Calculated properties

When an O atom (bonded to 1 In, 1 Ga and 2 Zn; 3.15 Å from the defect) at interstitial H (charge -1; as H on metal; nearest metals Ga at 1.6 Å, Ga at 2.0 Å, In at 2.6 Å, Zn at 3.5 Å and Zn at 3.5 Å) in a-InGaZnO4 model prepared by cooling at 270 K/ps is calculated with r²SCAN (remark: such values missed their lab check; a learned potential made the glass; usually not the lowest form at this charge; the sign means little, as η is near 1), the ¹⁷O quadrupolar coupling constant C_Q is -1.49 MHz and the EFG tensor asymmetry is 0.92.